With PBEsol0, we obtain for Mn3Al3SiGe2 in Amm2 a computed band gap of 2.73 eV.
Calculations on U$_3$ReO$_{12}$ in Im$\bar{3}$m, No. 229 (+1.5% (110) biaxial strain) with DFT-r2SCAN (remark: doubtful: the cells may be in different spin or electronic states, so their differences needn't come from the stated change) yield a computed band gap of 0.00 eV.